First-principles data

Within r2SCAN ΔSCF on r2SCAN+rVV10 geometries, an N atom (in C4H13N2Si; bonded to 2 C and Si) of the adsorbed product of the step O-H* + SiH(NMe2)3 → O-SiH(NMe2)2* + HNMe2 on hydroxylated (-111) surface of monoclinic HfO2 (2.3 terminal OH/nm², 2.3 bridging OH/nm², 2.3 H2O/nm²) (at a coverage of 0.76/nm²) (remark: its lab check passed, but had no case like this; the product may have lower forms) is found to have a N 1s core-level binding energy (CLBE, from the surface's pre-adsorption vacuum level, aligned to one measured peak) of 403.52 eV. An N atom (in Cl5H5HfN3Si2; bonded to H, Si and Hf) of the adsorbed product of the step Hf-N-H* + Si2Cl6 → Hf-N-Si(SiCl3)Cl2* + HCl (earlier: HfCl4 binds at N-H and loses Cl as HCl, then NH3 replaces the grafted group's Cl with NH2, releasing HCl (three times); SiCl3 = trichlorosilyl) on β-Si3N4(0001) with 6.0 NH2 and 6.0 NH per nm² (coverage 0.67 per nm²) was studied in PBEsol ΔSCF on r2SCAN+rVV10 geometries (remark: its lab check passed, but had no case like this; the product may have lower forms), where its N 1s core-level binding energy (CLBE, from the surface's pre-adsorption vacuum level, aligned to one measured peak) equals 400.31 eV and its N 1s core-level shift with respect to the substrate line equals -0.24 eV. Within HSE06 ΔSCF on r2SCAN+rVV10 geometries, an N atom (bonded to 2 C and Hf; accepting an H bond from N; one of 3 alike) of intact adsorbed Hf(NMe2)4 on AlN(10-10) fully covered with Al-NH2 and N-H groups (one NH2 per top Al, one H per top N) (at a coverage of 1.08/nm²) (remark: its lab check passed, but had no case like this) is found to have a N 1s core-level binding energy (CLBE, from the surface's pre-adsorption vacuum level, aligned to one measured peak) of 401.55 eV and a N 1s core-level shift with respect to the substrate line of 0.61 eV. Within PBEsol ΔSCF on r2SCAN+rVV10 geometries, an N atom (in a molecule with no bond to the surface; bonded to 2 C and Mo; one of 2 alike) of intact adsorbed Mo(NtBu)2(NMe2)2 on hydroxylated (0001) surface of α-Al2O3 with a bridging OH density of 15.3 nm⁻² (at a coverage of 0.73/nm²) (remark: its lab check passed, but had no case like this) is found to have a N 1s core-level binding energy (CLBE, from the surface's pre-adsorption vacuum level, aligned to one measured peak) of 402.55 eV. An N atom (bonded to 2 C and Zr) of intact adsorbed ZrCp(NMe2)3 on dried a-SiO2 with strained, exposed Si atoms and 1.4 free OH groups per nm² (at a coverage of 0.69/nm²) was studied in HSE06 ΔSCF on r2SCAN+rVV10 geometries (remark: its lab check passed, but had no case like this; one small patch, and a learned potential made the glass; the surface is metastable, as it has a lower form; partly dissociated, with a bond stretched by over 18%; at best metastable, as a reacted form is lower), where its N 1s core-level binding energy (CLBE, from the surface's pre-adsorption vacuum level, aligned to one measured peak) equals 404.51 eV. Within RPBE ΔSCF on r2SCAN+rVV10 geometries, a surface N atom (bonded to 3 Ti, and to Si of the adsorbate; 0.1 Å above the adsorbate-free surface's top heavy atom) beside the adsorbed product of the step N-H* + SiH2Cl2 → N-SiH2Cl* + HCl on TiN(111) slab capped by a complete layer of NH in place of the next N plane (at a coverage of 1.08/nm²) (remark: its lab check passed, but had no case like this; an idealized termination; the product may have lower forms) is found to have a N 1s binding energy (referenced to the Fermi level, calibrated to one measured line) of 396.55 eV and a N 1s core-level shift with respect to the substrate line of -0.67 eV. Within PBEsol ΔSCF on r2SCAN+rVV10 geometries, an N atom (bonded to 2 C and Si, and to Pd of the surface) of intact adsorbed SiMe3(NMe2) on bare Pd(111) (coverage 0.95 per nm²) (remark: its lab check passed, but had no case like this) is found to have a N 1s binding energy (referenced to the Fermi level, calibrated to one measured line) of 398.84 eV. An N atom (in N2; bonded to N, and to Cu of the surface) of reacted N2O (split into N2 (on Cu) and O (on Cu)) on bare Cu(100) slab (at a coverage of 0.99/nm²) was studied in r2SCAN ΔSCF on r2SCAN+rVV10 geometries (remark: other products may be lower), where its N 1s binding energy (referenced to the Fermi level, calibrated to one measured line) equals 400.65 eV. An N atom (bonded to H and 2 C, and to Ga of the surface) of intact adsorbed HNMe2 on bare GaAs(110) (coverage 0.74 per nm²) was studied in HSE06 ΔSCF on r2SCAN+rVV10 geometries (remark: its lab check passed, but had no case like this), where its N 1s core-level binding energy (CLBE, from the surface's pre-adsorption vacuum level, aligned to one measured peak) equals 405.33 eV. Within HSE06 ΔSCF on r2SCAN+rVV10 geometries, an N atom (bonded to 2 H and C, and to Cu of the surface) of intact adsorbed aniline on clean Cu2O(111) (at a coverage of 0.81/nm²) (remark: its lab check passed, but had no case like this; another termination may be more stable; the surface is metastable, as it has a lower form; includes a rearrangement of the slab) is found to have a N 1s core-level binding energy (CLBE, from the surface's pre-adsorption vacuum level, aligned to one measured peak) of 406.25 eV. Within r2SCAN ΔSCF on r2SCAN+rVV10 geometries, an N atom (in C6H18N3Ti; bonded to 2 C and Ti, and to Ni of the surface) of the adsorbed product of the step Ti(NMe2)4 → Ti(NMe2)3* + NMe2* on bare Ni(111) slab (at a coverage of 1.20/nm²) (remark: its lab check passed, but had no case like this; the product may have lower forms) is found to have a N 1s binding energy (referenced to the Fermi level, calibrated to one measured line) of 398.36 eV. Within r2SCAN ΔSCF on HSE06 geometries, an added N atom (bonded to 1 O at 1.43 Å, 1 Si at 1.83 Å and 2 In at 2.12 to 2.13 Å; 1.9 Å into the amorphous InGaZnO4 from the interface) at an O vacancy with 2 N in place of 2 O beside it (charge +2; 1.1 Å into the amorphous InGaZnO4 from the interface) in a stack of a-SiO2/a-InGaZnO4 stack (remark: atoms' shifts narrowly missed their lab check; one small model of the interface; includes a wider rearrangement of the stack; an unsure alignment) is found to have a N 1s photoelectron binding energy E_b (from the a-InGaZnO4 valence-band top, scale anchored to one experimental line) of 397.35 eV. Within LAK ΔSCF on r2SCAN geometries, an N atom (bonded to 4 Ti at 1.97 to 2.21 Å; 2.4 Å from the defect's centre; 0.5 Å into the electrode from the electrode's outer plane) at interstitial F (0.6 Å outside the electrode's outer plane) in a stack of monoclinic HfO2(010) between TiN(001) electrodes with 7.5 more O per nm² (remark: atoms' shifts narrowly missed their lab check; one small model of the interface; includes a wider rearrangement of the stack; atoms move off their sites) is found to have a N 1s BE (vs. E_F, calibrated to one measured line) of 395.44 eV and a N 1s core-level shift (CLS) referenced to the mean binding energy within the electrode in the absence of the defect of -1.56 eV. Within RPBE ΔSCF on r2SCAN+rVV10 geometries, an N atom (bonded to 2 C and Zr, and to Ru of the surface; one of 3 alike) of intact adsorbed Zr(NEtMe)4 on bare Ru(0001) slab (at a coverage of 0.63/nm²) (remark: its lab check passed, but had no case like this) is found to have a N 1s binding energy (referenced to the Fermi level, calibrated to one measured line) of 398.55 eV. Within r2SCAN ΔSCF on r2SCAN+rVV10 geometries, an N atom (bonded to C and N, and to Zr of the surface) of intact adsorbed 1,2,4-triazole on hydroxylated (-111) surface of monoclinic ZrO2 with 4.5 bridging OH groups per nm² (at a coverage of 0.75/nm²) (remark: its lab check passed, but had no case like this) is found to have a N 1s core-level binding energy (CLBE, from the surface's pre-adsorption vacuum level, aligned to one measured peak) of 405.09 eV. Within PBEsol ΔSCF on r2SCAN+rVV10 geometries, an N atom (bonded to 2 C and Hf, and to In of the surface; one of 2 alike) of intact adsorbed Hf(NMe2)4 on clean InP(110) (at a coverage of 0.68/nm²) (remark: its lab check passed, but had no case like this) is found to have a N 1s core-level binding energy (CLBE, from the surface's pre-adsorption vacuum level, aligned to one measured peak) of 403.51 eV. An N atom (in a molecule with no bond to the surface; bonded to H and 2 C; accepting an H bond from O, donating an H bond to O) of intact adsorbed HNMe2 on Si(100)-(2×1), with one OH and one H on each dimer, and every OH on the same side of the row (coverage 0.85 per nm²) was studied in HSE06 ΔSCF on r2SCAN+rVV10 geometries (remark: the surface is metastable, as it has a lower form), where its N 1s core-level binding energy (CLBE, from the surface's pre-adsorption vacuum level, aligned to one measured peak) equals 404.25 eV. Within HSE06 ΔSCF on r2SCAN+rVV10 geometries, a surface N atom (bonded to 3 Ga, and to C of the adsorbate; 0.1 Å above the adsorbate-free surface's top heavy atom) beside reacted Pt(MeCp)Me3 (split into C8H13Pt (on Ga and N) and CH3 (on Ga)) on bare GaN(10-10) (coverage 1.01 per nm²) (remark: its lab check passed, but had no case like this; other products may be lower) is found to have a N 1s core-level binding energy (CLBE, from the surface's pre-adsorption vacuum level, aligned to one measured peak) of 403.07 eV and a N 1s core-level shift with respect to the substrate line of 1.29 eV. Within r2SCAN ΔSCF on r2SCAN+rVV10 geometries, an N atom (in C6H18N3Ti; bonded to 2 C and Ti; one of 2 alike) of the adsorbed product of the step O-H* + Ti(NMe2)4 → O-Ti(NMe2)3* + HNMe2 on OH-covered β-Ga2O3(010) (terminal hydroxyl density 5.8 nm⁻², bridging hydroxyl density 5.8 nm⁻²) (at a coverage of 0.73/nm²) (remark: its lab check passed, but had no case like this; the product may have lower forms) is found to have a N 1s core-level binding energy (CLBE, from the surface's pre-adsorption vacuum level, aligned to one measured peak) of 402.67 eV. An N atom (bonded to 2 H and C, and to Ti of the surface) of intact adsorbed aniline on clean anatase TiO2(101) (at a coverage of 0.86/nm²) was studied in PBEsol ΔSCF on r2SCAN+rVV10 geometries, where its N 1s core-level binding energy (CLBE, from the surface's pre-adsorption vacuum level, aligned to one measured peak) equals 405.62 eV. Within PBEsol ΔSCF on r2SCAN+rVV10 geometries, an N atom (in C5H13InNO; bonded to 3 C) of the adsorbed product of the step O-InMe(dmp)* + H2O → O-In(OH)(dmp)* + CH4 (earlier: InMe2(dmp) binds at O-H and loses Me as CH4; dmp = 3-dimethylaminopropyl) on hydroxylated wurtzite ZnO(0001), with 5.6 bridging OH per nm² (coverage 0.92 per nm²) (remark: its lab check passed, but had no case like this; the slab has an unscreened polarization field; the slab's own field lowers the top's lines by roughly 0.2 eV against the substrate's; the product may have lower forms) is found to have a N 1s core-level binding energy (CLBE, from the surface's pre-adsorption vacuum level, aligned to one measured peak) of 403.27 eV. Within PBEsol ΔSCF on r2SCAN+rVV10 geometries, an N atom (bonded to 2 C and Si) of intact adsorbed SiH(NMe2)3 on p(2×2) asymmetric-dimer reconstruction of clean Ge(100) (at a coverage of 0.78/nm²) (remark: its lab check passed, but had no case like this) is found to have a N 1s core-level binding energy (CLBE, from the surface's pre-adsorption vacuum level, aligned to one measured peak) of 404.87 eV. Within r2SCAN ΔSCF on HSE06 geometries, an added N atom (bonded to 2 Al at 1.84 to 1.94 Å, 1 Ga at 1.97 Å and 1 Zn at 2.00 Å; 1.2 Å into the amorphous Al2O3 from the interface) at an O vacancy with 2 N in place of 2 O beside it (charge +3; spin moment 1 μB; 1.3 Å into the amorphous Al2O3 from the interface) in a stack of a-Al2O3/a-InGaZn4O7 stack (remark: atoms' shifts narrowly missed their lab check; one small model of the interface; the mean of any spin-split line; includes a wider rearrangement of the stack; atoms move off their sites) is found to have a core-level N 1s binding energy (on a scale that puts the mean O 1s line of the amorphous Al2O3 at 531 eV, calibrated to one measured line of each element) of 397.42 eV. Within PBEsol ΔSCF on r2SCAN+rVV10 geometries, an N atom (in C3H8N; bonded to 2 C, and to 2 Mo of the surface) of reacted Zr(NEtMe)4 (split into C9H24N3Zr (on Mo and O) and C3H8N (on Mo)) on (110) surface of molybdenum with a 2×1 superstructure of oxygen in threefold hollows at half-monolayer coverage (at a coverage of 0.55/nm²) (remark: its lab check passed, but had no case like this; other products may be lower) is found to have a N 1s binding energy (referenced to the Fermi level, calibrated to one measured line) of 398.37 eV. An N atom (in C6H18N3Ti; bonded to 2 C and Ti, and to In of the surface; one of 2 alike) of the adsorbed product of the step O-H* + Ti(NMe2)4 → O-Ti(NMe2)3* + HNMe2 on OH-terminated bixbyite In2O3(111) with a bridging OH density of 3.4 nm⁻² (at a coverage of 0.56/nm²) was studied in r2SCAN ΔSCF on r2SCAN+rVV10 geometries (remark: its lab check passed, but had no case like this; the product may have lower forms), where its N 1s core-level binding energy (CLBE, from the surface's pre-adsorption vacuum level, aligned to one measured peak) equals 402.36 eV. Within PBEsol ΔSCF on HSE06 geometries, an added N atom (bonded to 1 Ga at 1.83 Å and 3 Zn at 1.99 to 2.05 Å; 1.9 Å into the amorphous InGaZn4O7 from the interface) at an O vacancy with 2 N in place of 2 O beside it (charge +6; 1.3 Å into the amorphous InGaZn4O7 from the interface) in a stack of amorphous HfO2 on amorphous InGaZn4O7 (remark: atoms' shifts narrowly missed their lab check; one small model of the interface; includes a wider rearrangement of the stack; an unsure alignment; atoms move off their sites; the defect has rebonded away from its first site) is found to have a N 1s photoelectron binding energy E_b (from the a-InGaZn4O7 valence-band top, scale anchored to one experimental line) of 396.09 eV. An N atom (bonded to 2 C and Hf) of intact adsorbed HfCp(NMe2)3 on bare Ta(110) slab (at a coverage of 0.81/nm²) was studied in PBEsol ΔSCF on r2SCAN+rVV10 geometries (remark: its lab check passed, but had no case like this; partly dissociated, with a bond stretched by over 18%; the hole is probably overscreened in this small cell; a charge-transfer final state, so the main line may lie higher), where its N 1s binding energy (referenced to the Fermi level, calibrated to one measured line) equals 398.41 eV. An N atom (in C8H24HfN4; bonded to 2 C and Hf; one of 3 alike) of reacted Hf(NMe2)4 (turned into C8H24ClHfN4 (with Cl from the slab, on Si)) on Si0.5Ge0.5(100)-(2×1), with one Cl on each dimer atom (coverage 0.82 per nm²) was studied in HSE06 ΔSCF on r2SCAN+rVV10 geometries (remark: its lab check passed, but had no case like this; one random arrangement of the alloy; other products may be lower), where its N 1s core-level binding energy (CLBE, from the surface's pre-adsorption vacuum level, aligned to one measured peak) equals 402.80 eV. An N atom (in C9H24HfN3; bonded to 2 C and Hf; accepting an H bond from O; one of 3 alike) of the adsorbed product of the step O-H* + Hf(NEtMe)4 → O-Hf(NEtMe)3* + HNEtMe on hexagonal La2O3(0001) hydroxylated to 10.0 OH groups/nm² (at a coverage of 0.83/nm²) was studied in PBEsol ΔSCF on r2SCAN+rVV10 geometries (remark: its lab check passed, but had no case like this; one of several forms of this termination; the surface is metastable, as it has a lower form; the product may have lower forms; a little less sure, as it converged slowly), where its N 1s core-level binding energy (CLBE, from the surface's pre-adsorption vacuum level, aligned to one measured peak) equals 401.37 eV. An added N atom (bonded to 3 Ti at 2.08 to 2.26 Å and 2 Hf at 2.09 to 2.25 Å; 1.5 Å outside the electrode's outer plane that the polarization points towards) at N on O's site (1.5 Å outside the electrode's outer plane that the polarization points towards) in a stack of orthorhombic Hf0.5Zr0.5O2 slab between the (111) surfaces of two TiN electrodes, with a further 5.6 O atoms per square nanometre was studied in PBEsol ΔSCF on r2SCAN geometries (remark: atoms' shifts narrowly missed their lab check; one small model of the interface; the oxide has a head-to-head domain wall), where its N 1s BE (vs. E_F, calibrated to one measured line) equals 397.43 eV, its N 1s core-level shift (CLS) referenced to the mean binding energy within the electrode in the absence of the defect equals 0.19 eV, its initial-state component of the N 1s binding-energy shift, referenced to the average peak position inside the electrode in the defect-free structure equals -0.05 eV and its ΔE_B(N 1s), final-state component, with zero at the mean line inside the electrode of the defect-free stack equals 0.24 eV. An N atom (bonded to 2 C and Si) of intact adsorbed SiMe2(NMe2)2 on clean In0.5Ga0.5As(110) (at a coverage of 0.69/nm²) was studied in r2SCAN ΔSCF on r2SCAN+rVV10 geometries (remark: its lab check passed, but had no case like this; the alloy is an ordered stand-in), where its N 1s core-level binding energy (CLBE, from the surface's pre-adsorption vacuum level, aligned to one measured peak) equals 403.68 eV. Within PBEsol ΔSCF on r2SCAN+rVV10 geometries, an N atom (in C9H17N2Zr; bonded to 2 C and Zr) of reacted ZrCp(NMe2)3 (split into C9H17N2Zr (on Si and Ti) and C2H6N (on Ti)) on bare C54-TiSi2(001) (coverage 0.64 per nm²) (remark: its lab check passed, but had no case like this; the thin slab distorts; the surface is metastable, as it has a lower form; other products may be lower) is found to have a N 1s binding energy (referenced to the Fermi level, calibrated to one measured line) of 398.03 eV.